Computed values

We ran r2SCAN+U on triclinic MgV$_{13}$O$_{18}$ (space group P1, triclinic) and found that its total magnetic moment per atom is 0.00 μB per atom.
We ran r2SCAN on rhombohedral Sb$_{2}$AsTe (space group R$\bar{3}$m, rhombohedral) and found that its total magnetic moment per atom is 0.00 μB per atom.
When rock-salt NdSe (space group Fm-3m) is calculated with r2SCAN+rVV10 (remark: 4f moments left out), the total magnetic moment per atom is 0.00 μB per atom.
When monoclinic CuVSbO$_{6}$ (space group Pc, monoclinic) is calculated with r2SCAN+U, the total magnetic moment per atom is 0.00 μB per atom.
When ZrCu2Cd (space group Fm-3m) is calculated with r2SCAN, the total magnetic moment per atom is 0.00 μB per atom.
We ran r2SCAN+rVV10 on orthorhombic K$_{2}$PbO$_{3}$ (potassium plumbate) (space group Cmc2$_{1}$, orthorhombic) and found that its total magnetic moment per atom is 0.00 μB per atom.
We ran r2SCAN on AgIn(SeO4)2 (space group C2/m) and found that its total magnetic moment per atom is 0.00 μB per atom.
We ran r2SCAN on tetragonal YPt$_{2}$Al$_{2}$ (space group I4/mmm, tetragonal) and found that its total magnetic moment per atom is 0.00 μB per atom.